Simulation summary

A Ga atom (bonded to 4 O; 3.50 Å from the defect) at an O vacancy holding one H (charge -1; as H on metal; the missing O was bonded to 1 Ga and 3 Zn; nearest metals Ga at 1.8 Å, Zn at 1.9 Å, Zn at 2.5 Å, Zn at 2.9 Å and Zn at 3.3 Å) in amorphous InGaZnO_x (In/Ga/Zn molar ratio 2/1/3) was studied in LAK on r2SCAN geometries (remark: such values missed their lab check; a learned potential made the glass; it may ionize in a larger cell; metals trap two of the electrons, and in HSE06 such forms are almost never as stable as charge +1; the sign means little, as η is near 1), where its quadrupole coupling C_Q of ⁷¹Ga equals -5.6 MHz. Within ωB97M-V//ωB97X-D3(BJ), the gas-phase dissociation Ti(SMe)4⁺ (rearranged) → Ti(SMe)3 + SMe⁺ (rearranged) (remark: not checked against measurements; far from the other functionals) is found to have a dissociation energy at 0 K of 2.54 eV. H2* → 2 H* on Al-terminated Al3Ta(110) at 10.0 C nm⁻² precoverage (1.4 nm² cell) was studied in harmonic transition-state theory on rev-vdW-DF2 (remark: this method missed its lab check on clean surfaces' barriers; the surface itself rearranges; the layer rearranges into a lower form than its reference; counts from the reactant's rearranged layer; may include a further rebuilding of the surface; the products may have a lower form, or attract; a lower path may have been missed), where its log10 of the backward rate constant in s⁻¹ (300 °C, per site at unit coverages) equals 3.6. An O atom (bonded to 3 Ga; 3.41 Å from the defect) at interstitial H (charge +1; as a hydroxyl; nearest metals Ga at 2.4 Å, In at 2.6 Å, Ga at 3.1 Å, Ga at 3.2 Å and In at 3.2 Å) in amorphous InGaO_x (In/Ga = 1/2) was studied in LAK on r2SCAN geometries (remark: such values missed their lab check; a learned potential made the glass; includes a lasting rearrangement of the glass), where its quadrupole coupling C_Q of ¹⁷O equals 4.63 MHz. Within transition-state theory on r2SCAN+rVV10, an adsorbed Co monomer on a pseudomorphic W double layer on Ta(110) (remark: not checked against measurements; the added element's arrangement is assumed) is found to have a rate per path of hopping in the easiest direction (25 °C) of 190 s⁻¹, a rate per path of hopping in the easiest direction (100 °C) of 20000 s⁻¹, a rate per path of hopping in the easiest direction (250 °C) of 3.9e+06 s⁻¹ and a rate per path of hopping in the easiest direction (400 °C) of 7.3e+07 s⁻¹. Hafnium replacing aluminum in cubic Al8SbAs7 in No. 216 (an ordered alloy, on the 16e site with 4 As neighbours at a mean 2.48 Å) was studied in DD-RSH-CAM (remark: this method missed its lab check on levels), where its zero phonon line (hole capture at charge 0) equals 1.45 eV, its relaxation energy (hole capture at charge 0) equals 0.10 eV, its emission peak if radiative (hole capture at charge 0) equals 1.35 eV and its emission width at 300 K (hole capture at charge 0) equals 0.17 eV. An O atom (neighbours Ga at 1.83 Å (which has 4 O), Ga at 1.86 Å (4 O), Zn at 1.89 Å (4 O)) in amorphous GaZnO_x (Ga/Zn = 2/1) (defect-free, quenched sample 5, 1 eV broadening, energy scale calibrated to ZnO's measured peak) was studied in LAK with a full core hole on r2SCAN geometries (remark: such values missed their lab check; a learned potential made the glass), where its onset of the O K-edge absorption (where the cross-section reaches 0.25 Mb) equals 533.02 eV, its centroid of the O K-edge absorption (over 528 to 548 eV) equals 538.66 eV, its peak energy of the O K-edge absorption (1st of 3 peaks) equals 534.9 eV, its peak energy of the O K-edge absorption (2nd of 3 peaks) equals 537.1 eV and its peak energy of the O K-edge absorption (3rd of 3 peaks) equals 543.7 eV. An F atom (bonded to B, and to Hf of the surface; one of 2 alike) of intact adsorbed BF3 on non-crystalline HfO2 carrying 6.7 fluorine atoms per nm² of surface (coverage 0.84 per nm²) was studied in r2SCAN ΔSCF on r2SCAN+rVV10 geometries (remark: not checked against measurements; one small patch, and a learned potential made the glass; the surface is metastable, as it has a lower form), where its core-level F 1s binding-energy shift (relative to F bonded to B in gaseous BF3) equals -2.88 eV, its initial-state part of the F 1s shift (relative to F bonded to B in gaseous BF3) equals -0.65 eV and its final-state (screening) part of the F 1s shift (relative to F bonded to B in gaseous BF3) equals -2.23 eV. Within r2SCAN molecular dynamics, the recoil ejection of ZnCl from the surface of initially bare amorphous InGaZnO4, then modified (O replaced by 2 Cl: 0.9 per nm²) (kick along the outward normal to the group ZnCl as a whole with ligands that it shared with its neighbours, which has 2 Zn-O, 1 Zn-Cl and 1 Cl-Zn bonds to the surface and whose Zn lies 1.37 Å below the highest atom, 1.16 nm² cell at 0 K, one trajectory after a recoil of 12.04 eV) (remark: a learned potential made the glass) is found to have a gain in potential energy (at 92.63 fs) of 5.56 eV, a gain in potential energy (at 113.88 fs) of 6.61 eV, a gain in potential energy (at 138.23 fs) of 7.24 eV and a gain in potential energy (at 167.68 fs) of 7.63 eV. An In atom (bonded to 6 O at 2.14 to 2.30 Å) in amorphous InGaO_x (In/Ga = 3/1) (defect-free, quenched sample 5) was studied in HSE06 on r2SCAN geometries (remark: such values missed their lab check, which had only other elements; a learned potential made the glass; the sign means little, as η is near 1), where its quadrupole coupling C_Q of ¹¹⁵In equals 187 MHz. Silicon replacing arsenic neighboring nitrogen replacing arsenic in zinc-blende GaAs in No. 216 (charge -1, Cs symmetry, local vibrational mode: the 2nd highest of 6) was studied in HSE06 at r2SCAN's lattice, where its harmonic wavenumber (64-site cell, one k-point) equals 456 cm-1. Within r2SCAN on HSE06 geometries, germanium replacing silicon neighboring boron replacing carbon in 4H-SiC (4H polytype, charge +1, spin 1, on the hexagonal site of Si and the quasi-cubic site of C, about C1 symmetry, nucleus: C with 4 Si at 1.89 to 1.90 Å, 3.04 Å from the atom with the most spin) (remark: the ground state is unsure; in a test radical the isotropic part was over 25% off the all-electron value) is found to have an isotropic ¹³C hyperfine coupling a of 11.5 MHz and an axial ¹³C hyperfine coupling b (A∥ = a + 2b) of 5.34 MHz. Within PBEsol ΔSCF on r2SCAN+rVV10 geometries, an F atom (bonded to In of the surface) of reacted ClF3 (split into ClF2 (on In and O) and F (on In)) on bare bixbyite In2O3(111) (coverage 0.56 per nm²) (remark: not checked against measurements; other products may be lower) is found to have a core-level F 1s binding-energy shift (relative to F bonded to Cl in gaseous ClF3, a mean over 3 such atoms) of -4.19 eV. A Cl atom (in Cl3Ti; bonded to Ti; one of 3 alike) of the adsorbed product of the step Si-H* + TiCl4 → Si-TiCl3* + HCl on H/Si0.5Ge0.5(100)-(2×1) with two H per dimer, one on each atom (coverage 0.82 per nm²) was studied in r2SCAN ΔSCF on r2SCAN+rVV10 geometries (remark: not checked against measurements; one random arrangement of the alloy; the product may have lower forms; less sure, as electrons probably drifted into a level that the hole pulls down), where its core-level Cl 2p3/2 binding-energy shift (relative to Cl bonded to Ti in gaseous TiCl4) equals -2.20 eV and its final-state (screening) part of the Cl 2p3/2 shift (relative to Cl bonded to Ti in gaseous TiCl4) equals -1.76 eV. Within HSE06-D3(BJ)//r2SCAN+rVV10, the etch step (*AsH)(*Br)2GaBr → the surface without it + GaBr3(g) (GaBr3 leaving; once the site has reacted with 3 HBr) on bare In0.5Ga0.5As(110) (1.46 nm² cell) (remark: not checked against measurements; no saddle was found; the alloy is an ordered stand-in) is found to have an activation barrier of 1.98 eV. Within HSE06 on r2SCAN geometries, a Ga atom (bonded to 5 O at 1.89 to 1.97 Å) in amorphous InGaZnO_x (In/Ga/Zn molar ratio 1/2/1) (defect-free, quenched sample 7) (remark: such values missed their lab check; a learned potential made the glass) is found to have a quadrupole coupling C_Q of ⁷¹Ga of -10.0 MHz.